Task: estimate the DFT (r2SCAN) result for an O atom (bonded to 1 Ga and 3 Zn; 3.43 Å from the defect) at interstitial H (charge -1; as H on metal; nearest metals Zn at 1.7 Å, In at 1.9 Å, Zn at 2.6 Å, Zn at 3.4 Å and Ga at 3.4 Å) in amorphous InGaZnO4 (remark: such values missed their lab check; a learned potential made the glass; usually not the lowest form at this charge).
Answer: nuclear quadrupole coupling constant C_Q of ¹⁷O -2.03 MHz and electric field gradient asymmetry parameter 0.13